Computed values

Task: estimate the rev-vdW-DF2 result for cyclo[C(CH2CH3)CH2CH2CH2CH] adsorbed on Ir(100).
Answer: zero-point energy change on adsorption -0.09 eV, net Bader charge on the adsorbate -0.01 e, work function change on adsorption (one adsorbate per 1.19 nm²) -1.04 eV and highest harmonic wavenumber of the adsorbate 3014 cm-1

Q: What does rev-vdW-DF2 give for Al(C2H5)2(dmap) adsorbed on Al/Cu-terminated η2-CuAl(001) (axes b < c < a) (dmap: 1-dimethylamino-2-propoxide)?
A: The zero-point energy change on adsorption is 0.01 eV, the net Bader charge on the adsorbate is -0.49 e, the work function change on adsorption (one adsorbate per 1.48 nm²) is -0.93 eV and the highest harmonic wavenumber of the adsorbate is 3034 cm-1.

Q: What does rev-vdW-DF2 give for SiH3Cl* on ScSi(010) (Sc/Si termination, cell with c < a < b) (remark: some starts fell apart, so it may be short-lived)?
A: The zero-point energy change on adsorption is -0.1 eV, the net Bader charge on the adsorbate is -1.35 e, the work function change on adsorption (one adsorbate per 1.16 nm²) is 1.00 eV and the highest harmonic wavenumber of the adsorbate is 1346 cm-1.

Q: What does rev-vdW-DF2 give for Al(acac)Cl2 adsorbed on Al/Cu-terminated θ-CuAl2(101) (acac: acetylacetonate) (remark: some starts fell apart, so it may be short-lived)?
A: The zero-point energy change on adsorption is -0.02 eV, the net Bader charge on the adsorbate is -1.41 e, the work function change on adsorption (one adsorbate per 1.88 nm²) is 0.09 eV and the highest harmonic wavenumber of the adsorbate is 3055 cm-1.

Q: What does rev-vdW-DF2 give for C2H6 on Al-terminated D0₂₃-ZrAl3(110)?
A: The zero-point energy change on adsorption is 0.01 eV, the net Bader charge on the adsorbate is -0.05 e, the work function change on adsorption (one adsorbate per 1.47 nm²) is -0.05 eV and the highest harmonic wavenumber of the adsorbate is 3008 cm-1.

Q: What does rev-vdW-DF2 give for SiF3CH3 adsorbed on Co/Si-terminated CoSi2(110)?
A: The zero-point energy change on adsorption is 0.01 eV, the net Bader charge on the adsorbate is -0.06 e, the work function change on adsorption (one adsorbate per 1.21 nm²) is -0.02 eV and the highest harmonic wavenumber of the adsorbate is 3037 cm-1.

Task: estimate the rev-vdW-DF2 result for CH2CO on (010)-oriented NiSi with a mixed Ni/Si terminating layer (crystal axes chosen so that b < a < c).
Answer: zero-point energy change on adsorption 0.1 eV, net Bader charge on the adsorbate -1.47 e, work function change on adsorption (one adsorbate per 1.16 nm²) -0.16 eV and highest harmonic wavenumber of the adsorbate 3129 cm-1

Task: estimate the rev-vdW-DF2 result for Al(CH2CHCH2)(C2H5)2 adsorbed on Al-terminated NiAl(100) (remark: some starts fell apart, so it may be short-lived).
Answer: zero-point energy change on adsorption -0.05 eV, work function change on adsorption (one adsorbate per 1.0 nm²) -0.11 eV and highest harmonic wavenumber of the adsorbate 2976 cm-1

Q: What does rev-vdW-DF2 give for cyclo[CH(SiH3)CHCHCHCH] adsorbed on Si-terminated Mo5Si3(110) (remark: some starts fell apart, so it may be short-lived)?
A: The zero-point energy change on adsorption is -0.03 eV, the net Bader charge on the adsorbate is -1.50 e, the work function change on adsorption (one adsorbate per 1.01 nm²) is -0.66 eV and the highest harmonic wavenumber of the adsorbate is 3096 cm-1.

Task: estimate the rev-vdW-DF2 result for SiCl3F adsorbed on Si/Ti-terminated Ti5Si3(0001) (remark: the program warned about an electronic state).
Answer: zero-point energy change on adsorption -0.01 eV, net Bader charge on the adsorbate -1.27 e, work function change on adsorption (one adsorbate per 1.44 nm²) 0.47 eV and highest harmonic wavenumber of the adsorbate 815 cm-1

Q: What does rev-vdW-DF2 give for adsorbed AlHI2 on Al-terminated Ni2Al3(10-11)?
A: The zero-point energy change on adsorption is 0.01 eV, the net Bader charge on the adsorbate is -1.14 e, the work function change on adsorption (one adsorbate per 1.21 nm²) is 0.49 eV and the highest harmonic wavenumber of the adsorbate is 1843 cm-1.

Task: estimate the rev-vdW-DF2 result for CH3CH2CH2CH3* on Al/Ru-terminated RuAl(110).
Answer: zero-point energy change on adsorption -0.05 eV, net Bader charge on the adsorbate 0.01 e, work function change on adsorption (one adsorbate per 1.01 nm²) -0.60 eV and highest harmonic wavenumber of the adsorbate 3024 cm-1

Q: What does rev-vdW-DF2 give for CH3NCH2 on Pt(111)?
A: The zero-point energy change on adsorption is 0.07 eV, the net Bader charge on the adsorbate is -0.10 e, the work function change on adsorption (one adsorbate per 1.29 nm²) is -0.76 eV and the highest harmonic wavenumber of the adsorbate is 3000 cm-1.